First-principles data

## Ag3Cs2Cl (space group P-3m1), wavelength: 633, thickness: 10
r2SCAN, for the best-conducting or the mean polarisation results
lowest plasmon energy ħω_p (highest-conductivity or averaged polarization): 2.91 eV
photon energy for an interband contribution of 1 to the imaginary permittivity (light polarized along the best-conducting direction or polarization-averaged): 0.49 eV

## ZnRb2SiTe4 (space group C2)
r2SCAN results
magnetic moment: 0.00 μB per atom